First-principles data

[rev-vdW-DF2] the reaction SiCl3N(CH3)2* → SiCl2N(CH3)2* + Cl* on Si-terminated Mo3Si(110): stretched Si-Cl bond length in the TS geometry (bond breaking) = 2.13 Å, absolute value of the transition-state imaginary frequency, frozen slab = 69 cm-1, total net Bader charge of the adsorbed species in the TS geometry = -0.19 e, zero-point energy correction to the forward activation energy = 0.00 eV
[rev-vdW-DF2] loss of one Cl atom from adsorbed SiCl3CH3 to the Ni/Si-terminated NiSi(111) surface, leaving SiCl2CH3* and Cl*: stretched Si-Cl bond length in the TS geometry (bond breaking) = 2.21 Å, absolute value of the transition-state imaginary frequency, frozen slab = 55 cm-1, total net Bader charge of the adsorbed species in the TS geometry = -0.21 e, zero-point energy correction to the forward activation energy = -0.02 eV
[rev-vdW-DF2] loss of one Cl atom from adsorbed SiH2Cl to the Co/Si-terminated CoSi2(110) surface, leaving SiH2* and Cl*: stretched Si-Cl bond length in the TS geometry (bond breaking) = 2.66 Å, absolute value of the transition-state imaginary frequency, frozen slab = 82 cm-1, total net Bader charge of the adsorbed species in the TS geometry = -0.21 e, zero-point energy correction to the forward activation energy = -0.02 eV
[rev-vdW-DF2] the reaction SiHCl* → SiH* + Cl* on Ru/Si-terminated CsCl-type RuSi(110) (remark: the saddle has no imaginary mode on a rigid slab): stretched Si-Cl bond length in the TS geometry (bond breaking) = 2.81 Å, total net Bader charge of the adsorbed species in the TS geometry = 0.00 e, zero-point energy correction to the forward activation energy = -0.03 eV
[rev-vdW-DF2] the reaction SiClF* → SiF* + Cl* on Si-terminated C49-TiSi2(021) (axes a < c < b): stretched Si-Cl bond length in the TS geometry (bond breaking) = 2.47 Å, absolute value of the transition-state imaginary frequency, frozen slab = 24 cm-1, total net Bader charge of the adsorbed species in the TS geometry = -0.55 e, zero-point energy correction to the forward activation energy = -0.02 eV
[rev-vdW-DF2] the reaction SiCl2CH3* → SiClCH3* + Cl* on Si-terminated NiSi2(111): stretched Si-Cl bond length in the TS geometry (bond breaking) = 2.32 Å, absolute value of the transition-state imaginary frequency, frozen slab = 85 cm-1, total net Bader charge of the adsorbed species in the TS geometry = -0.16 e, zero-point energy correction to the forward activation energy = -0.02 eV
[rev-vdW-DF2] SiCl3OH(a) → SiCl2OH(a) + Cl(a) on the Si-terminated (112) face of the tetragonal polymorph of MoSi2: stretched Si-Cl bond length in the TS geometry (bond breaking) = 2.12 Å, absolute value of the transition-state imaginary frequency, frozen slab = 101 cm-1, total net Bader charge of the adsorbed species in the TS geometry = -0.48 e, zero-point energy correction to the forward activation energy = -0.02 eV